{"compound": "α-copper(II) orthovanadate", "system": "(0 1 0) surface plane, terminated by O (out of VO2), with VO (out of VO2) and CuO beneath", "method": "r²SCAN", "surface energy [J m⁻²]": 0.80}
{"compound": "TaW", "space_group": "Imma", "system": "(001) surface, ending in W over Ta", "method": "r²SCAN", "surface energy [J m⁻²]": 3.15}
{"compound": "orthorhombic BaSrSi", "space_group": "Pnma, No. 62", "system": "(0 0 1) surface plane, Ba-terminated, with Si beneath", "method": "r²SCAN", "surface energy [J m⁻²]": 0.53}
{"compound": "IrSn2", "space_group": "Fm-3m", "system": "(100) surface, ending in half a plane of Sn over Ir", "method": "r²SCAN", "surface energy [J m⁻²]": 1.35}